Calculated properties

| compound | experimental value | theory | remark | result |
|---|---|---|---|---|
| P4mm BaTiO3(110) on R3c BiFeO3(11-20) | - | r2SCAN+rVV10 with HSE06 band edges | - | barrier height for holes going from BaTiO3 to BiFeO3 -0.51 eV; barrier height for electrons going from BiFeO3 to BaTiO3 -0.61 eV |
| P63mc CdS(10-10) on P21/m V2O5(001) | - | r2SCAN+rVV10 with HSE06 band edges | - | barrier height for holes going from CdS to V2O5 1.97 eV; barrier height for electrons going from V2O5 to CdS 1.33 eV |
| cubic ZrO2 (111)/chalcopyrite MgGeAs2 (100) heterostructure | - | r2SCAN+rVV10 with HSE06 band edges | - | barrier height for holes going from ZrO2 to MgGeAs2 -3.29 eV; barrier height for electrons going from MgGeAs2 to ZrO2 0.19 eV |
| P-4m2 InGaP2(100) [zincblende (110)] on P-4m2 InGaAs2(100) [zincblende (110)] | - | r2SCAN+rVV10 with dielectric-dependent hybrid r2SCAN band edges | not checked against measurements | barrier height for holes going from InGaP2 to InGaAs2 -0.54 eV; barrier height for electrons going from InGaAs2 to InGaP2 0.77 eV |
| Fm-3m PbSe(110) on F-43m SiGe(110) | - | r2SCAN+rVV10 with HSE06 band edges | - | barrier height for holes going from PbSe to SiGe -0.26 eV |
| triclinic HfZrO4 (001) [baddeleyite (001)]/aragonite-type LaBO3 (101) heterostructure | - | r2SCAN+rVV10 with HSE06 band edges | - | barrier height for holes going from HfZrO4 to LaBO3 0.38 eV; barrier height for electrons going from LaBO3 to HfZrO4 -0.99 eV |
| I4/mmm Rb2HgO2(101) on Cmc21 K2Se3(110) | - | r2SCAN+rVV10 with HSE06 band edges | - | barrier height for holes going from Rb2HgO2 to K2Se3 -0.42 eV; barrier height for electrons going from K2Se3 to Rb2HgO2 1.49 eV |
| F-43m InP(110) on F-43m BeTe(110) | - | HSE | - | barrier height for holes going from InP to BeTe -0.21 eV |
| orthorhombic TlF (100)/orthorhombic TiP2S6 (100) heterostructure | - | r2SCAN+rVV10 with HSE06 band edges | - | barrier height for holes going from TlF to TiP2S6 0.88 eV; barrier height for electrons going from TiP2S6 to TlF 2.05 eV |
| Pnma Sb2S3(100) on Pbca PdSe2(001) | - | r2SCAN+rVV10 with HSE06 band edges | - | barrier height for holes going from Sb2S3 to PdSe2 -0.75 eV |
| cubic SrTiO3 (110)/orthorhombic LaFeO3 (100) heterostructure | - | r2SCAN+rVV10 with HSE06 band edges | - | barrier height for holes going from SrTiO3 to LaFeO3 -0.61 eV; barrier height for electrons going from LaFeO3 to SrTiO3 -0.93 eV |
| Fm-3m GeTe(100) on I-43d Th3P4(100) | - | r2SCAN+rVV10 with HSE06 band edges | - | barrier height for holes going from GeTe to Th3P4 0.19 eV; barrier height for electrons going from Th3P4 to GeTe -0.08 eV |
| tetragonal MgSiAs2 (001)/tetragonal AlInP2 (001) [zincblende (100)] heterostructure, fit 3 | - | r2SCAN+rVV10 with dielectric-dependent hybrid r2SCAN band edges | not checked against measurements | barrier height for holes going from MgSiAs2 to AlInP2 0.36 eV; barrier height for electrons going from AlInP2 to MgSiAs2 -0.04 eV |
| Pnma GeSe(001) on C2221 Y3TaO7(100) | - | r2SCAN+rVV10 with HSE06 band edges | - | barrier height for holes going from GeSe to Y3TaO7 3.49 eV; barrier height for electrons going from Y3TaO7 to GeSe -0.25 eV |
| Pnnm FeP2(010) on P-31m SrSb2O6(10-11) | - | r2SCAN+rVV10 with HSE06 band edges | - | barrier height for holes going from FeP2 to SrSb2O6 3.28 eV; barrier height for electrons going from SrSb2O6 to FeP2 0.04 eV |
| tetragonal SrO2 (001)/columbite CaNb2O6 (010) heterostructure | - | r2SCAN+rVV10 with HSE06 band edges | - | barrier height for holes going from SrO2 to CaNb2O6 1.26 eV; barrier height for electrons going from CaNb2O6 to SrO2 0.68 eV |
| α-SeO2 (100)/zircon-type ZrSiO4 (110) heterostructure | - | r2SCAN+rVV10 with HSE06 band edges | - | barrier height for holes going from SeO2 to ZrSiO4 -0.20 eV; barrier height for electrons going from ZrSiO4 to SeO2 -1.67 eV |
| rock-salt MgO (100)/cubic GaAs (110) heterostructure | the interface of GaAs with MgO: valence band offset = 4.2 eV (GaAs's edge is the higher, n-type GaAs), conduction band offset = 2.2 eV (MgO's edge is the higher, n-type GaAs) | r2SCAN+rVV10 with HSE06 band edges | - | barrier height for holes going from MgO to GaAs -1.17 eV; barrier height for electrons going from GaAs to MgO 4.22 eV |
| Ibam SiS2(100) on R-3 ZnSnF6(01-12) | - | r2SCAN+rVV10 with HSE06 band edges | - | barrier height for holes going from SiS2 to ZnSnF6 4.44 eV; barrier height for electrons going from ZnSnF6 to SiS2 1.99 eV |
| monoclinic As2Se3 (010)/antiperovskite Sr3BiN (110) heterostructure | - | r2SCAN+rVV10 with HSE06 band edges | - | barrier height for holes going from As2Se3 to Sr3BiN -1.49 eV; barrier height for electrons going from Sr3BiN to As2Se3 -0.25 eV |
| rhombohedral Ba3W2O9 (01-12)/monoclinic Al2Ge2O7 (100) heterostructure | - | r2SCAN+rVV10 with HSE06 band edges | - | barrier height for holes going from Ba3W2O9 to Al2Ge2O7 0.20 eV; barrier height for electrons going from Al2Ge2O7 to Ba3W2O9 -0.53 eV |
| tetragonal InGaP2 (001) [zincblende (100)]/tetragonal ZnSnP2 (100) heterostructure, fit 2 | - | r2SCAN+rVV10 with dielectric-dependent hybrid r2SCAN band edges | not checked against measurements | barrier height for holes going from InGaP2 to ZnSnP2 -0.09 eV; barrier height for electrons going from ZnSnP2 to InGaP2 0.03 eV |
| rhombohedral Al4C3 (0001)/cuprite Cu2O (111) heterostructure | - | r2SCAN+rVV10 with HSE06 band edges | - | barrier height for holes going from Al4C3 to Cu2O -0.42 eV; barrier height for electrons going from Cu2O to Al4C3 -0.23 eV |
| orthorhombic Y3TaO7 (110)/rhombohedral SnSb2Te4 (0001) heterostructure | - | r2SCAN+rVV10 with HSE06 band edges | - | barrier height for holes going from Y3TaO7 to SnSb2Te4 -2.84 eV; barrier height for electrons going from SnSb2Te4 to Y3TaO7 2.00 eV |
| cubic Si (100)/tetragonal ZnGeAs2 (100) heterostructure, fit 2 | - | HSE | this method missed its lab check | barrier height for holes going from Si to ZnGeAs2 -0.54 eV; barrier height for electrons going from ZnGeAs2 to Si -0.46 eV |
| P4/nbm BaAl2Te4(100) on P-3m1 MgAl2C2(10-11) | - | r2SCAN+rVV10 with HSE06 band edges | - | barrier height for holes going from BaAl2Te4 to MgAl2C2 -1.69 eV; barrier height for electrons going from MgAl2C2 to BaAl2Te4 -2.21 eV |
| tetragonal CdZnTe2 (001) [zincblende (100)]/zinc-blende ZnTe (100) heterostructure, fit 2 | - | r2SCAN+rVV10 | not checked against measurements | barrier height for holes going from CdZnTe2 to ZnTe -0.05 eV; barrier height for electrons going from ZnTe to CdZnTe2 -0.51 eV |
| cubic SiGe (110)/cubic Si (110) heterostructure | the interface of Si with Si0.5Ge0.5: valence band offset = 240 meV, or 0.24 eV (Si0.5Ge0.5's edge is the higher, film, strained, on Si0.75Ge0.25 buffer, error 60 meV, in situ x-ray photoemission), conduction band offset = 30 meV, or 0.03 eV (Si0.5Ge0.5's edge is the higher, film, strained, on unstrained Si (y = 0), error 60 meV, in situ x-ray photoemission) | HSE | not checked against measurements | barrier height for holes going from SiGe to Si 0.45 eV; barrier height for electrons going from Si to SiGe 0.34 eV |
| tetragonal AgGaSe2 (103)/chalcopyrite CuAlTe2 (103) heterostructure | - | r2SCAN+rVV10 with HSE06 band edges | not checked against measurements | barrier height for holes going from AgGaSe2 to CuAlTe2 -0.57 eV; barrier height for electrons going from CuAlTe2 to AgGaSe2 -1.29 eV |
| rhombohedral CaSnF6 (01-12)/4H SiC (10-10) heterostructure | - | r2SCAN+rVV10 with HSE06 band edges | - | barrier height for holes going from CaSnF6 to SiC -4.65 eV; barrier height for electrons going from SiC to CaSnF6 0.18 eV |
| tetragonal CdSnP2 (100)/monoclinic Ba2ZnO3 (001) heterostructure | - | r2SCAN+rVV10 with HSE06 band edges | - | barrier height for holes going from CdSnP2 to Ba2ZnO3 2.64 eV; barrier height for electrons going from Ba2ZnO3 to CdSnP2 -0.63 eV |
| cubic Ba2MgWO6 (100)/PbFCl-type CaHBr (001) heterostructure | - | r2SCAN+rVV10 with HSE06 band edges | - | barrier height for holes going from Ba2MgWO6 to CaHBr 0.96 eV; barrier height for electrons going from CaHBr to Ba2MgWO6 0.10 eV |